| Compound | Space group | System | Functional | Remark | Surface energy per unit area [J/m^2] |
|---|---|---|---|---|---|
| Cd2Sn3O8 | C2/m | (100) surface, 10.6 Å film | DFT (PBE) | - | 0.45 |
| W₂Ti (100) | Fmmm, No. 69 | t_film = 4.7 Å | DFT (PBEsol) | - | 3.33 |
| Cd2SSe | P3m1 | (11-20) surface, 6.3 Å film | DFT (PBEsol) | - | 0.36 |
| Zr₂HfCN₂ (101̄0) | P3̄m1, No. 164 | t_film = 5.6 Å | DFT (PBEsol) | - | 3.00 |
| TiFeSb4 | I422 | (100) surface, 10.0 Å film | WC | doubtful: it includes the strain energy of another functional's geometry | 0.84 |
| MoW₂ (101̄0) | P3̄m1, No. 164 | t_film = 3.9 Å | DFT-LDA | doubtful: it includes the strain energy of another functional's geometry | 3.98 |
| BaH₂ (100) | Pnma, No. 62 | t_film = 9.9 Å | r2SCAN meta-GGA | - | 0.43 |
| Al₂Ga₂PdGe (112̄0) | R3m, No. 160 | t_film = 6.4 Å | PET-OMat-S (machine-learned potential) | - | 0.69 |
| Hf₂N₂O (100) | C2/m, No. 12 | t_film = 4.4 Å | r2SCAN meta-GGA | - | 2.05 |
| Ti₅CN₄ (010) | Immm, No. 71 | t_film = 6.4 Å | r2SCAN meta-GGA | doubtful: it includes the strain energy of another functional's geometry | 1.53 |
| Si₂CGe (010) | Cm, No. 8 | t_film = 5.2 Å | MACE-MPA-0 (machine-learned potential) | - | 1.11 |
| wurtzite AlN | P63mc | (10-10) surface, 10.8 Å film | r2SCAN meta-GGA | doubtful: it includes the strain energy of another functional's geometry | 2.42 |
| Cr₂Nb₂CN (110) | P4mm, No. 99 | t_film = 4.3 Å | r2SCAN meta-GGA | - | 2.10 |
| PtTiSi (001) | Pnma, No. 62 | t_film = 14.8 Å | DFT (PBE) | - | 2.25 |
| GeSb₂Te₄ (101̄1) | R3̄m, No. 166 | t_film = 3.8 Å | r2SCAN meta-GGA | - | 0.34 |
| L10 NiZn | P4/mmm | (110) surface, 11.5 Å film | WC | doubtful: it includes the strain energy of another functional's geometry | 1.91 |
| HfSi₂ (100) | Fddd, No. 70 | t_film = 6.3 Å | PET-MAD-S 1.6 (machine-learned potential) | - | 2.05 |
| CaZrCo4Si4 | C2/m | (010) surface, 7.6 Å film | MACE-MPA-0 (machine-learned potential) | - | 1.95 |
| Nb₂TaC₃ (001) | Immm, No. 71 | t_film = 9.5 Å | DFT (PBE) | - | 2.92 |
| VTiCN (110) | P4/mmm, No. 123 | t_film = 8.3 Å | r2SCAN meta-GGA | - | 1.44 |
| PdNbY (110) | I4mm, No. 107 | t_film = 4.6 Å | PET-OMat-S (machine-learned potential) | - | 1.07 |
| HfTa2C3 | P-3m1 | (10-10) surface, 5.5 Å film | DFT (PBE) | - | 3.68 |
| Li2AgAl | F-43m | (110) surface, 8.8 Å film | PBE+D4 | doubtful: it includes the strain energy of another functional's geometry | 1.07 |
| TiGeSi | C2/c | (001) surface, 8.6 Å film | PET-MAD-S 1.6 (machine-learned potential) | - | 1.68 |
| Rh₂CeP₂ (100) | P4/nmm, No. 129 | t_film = 8.2 Å | DFT (PBEsol) | - | 1.44 |
| cotunnite-type CaH₂ (010) | - | t_film = 3.5 Å | RPBE | doubtful: it includes the strain energy of another functional's geometry | 0.44 |
| AgAlO2 | P63/mmc | (11-20) surface, 5.8 Å film | DFT (PBEsol) | - | 1.27 |
| ordered Sn₀.₅Si₀.₅O₂ (010) | Cmmm, No. 65 | t_film = 9.6 Å | DFT-LDA | - | 1.57 |
| YLuO₃ (112̄0) | P3m1, No. 156 | t_film = 5.4 Å | BLYP | doubtful: it includes the strain energy of another functional's geometry | 1.34 |
| delta-AuSn | P63/mmc | (10-10) surface, 3.8 Å film | DFT (PBEsol) | - | 0.61 |
| Cd₂CaP₂ (112̄0) | P3̄m1, No. 164 | t_film = 6.5 Å | PET-OMAD-S+D3(BJ) (machine-learned potential) | - | 1.23 |
| FeB-type HfSi (001) | Pnma, No. 62 | t_film = 13.0 Å | PW91 | doubtful: it includes the strain energy of another functional's geometry | 2.30 |